{"formula": "NaCl-type InTe(100) covered by rock-salt NbN(100)", "xc": "r2SCAN+rVV10", "work of separation [J/m²]": 1.28, "shortest distance across [Å]": 2.97, "contact potential [eV]": -1.21}
{"formula": "rhombohedral AlGeSe", "sg": "R-3m", "xc": "DFT-HSE06", "complexity factor of the electrons in HSE06": 5.7, "electron mass in HSE06, in the lightest direction [mₑ]": 0.47, "electron mass in HSE06, in the heaviest direction [mₑ]": 0.78, "least vertical distance from the electrons' band to the next, near its edge, in HSE06 [eV]": 0.22, "assured complexity factor of the electrons in HSE06": 2.6, "assured density-of-states mass of the electrons in HSE06 [mₑ]": 0.83}